{"compound": "orthorhombic Ba2CaPd3O6", "space_group": "Fmmm", "method": "DFT-HSE06", "calculated direct band gap [eV]": 3.15, "calculated electronic band gap Eg with SOC included [eV]": 3.05}
{"compound": "orthorhombic YSbTe", "space_group": "Pnma", "method": "DFT-HSE06", "calculated direct band gap [eV]": 1.02, "calculated electronic band gap Eg with SOC included [eV]": 0.41, "calculated direct band gap with SOC [eV]": 0.96}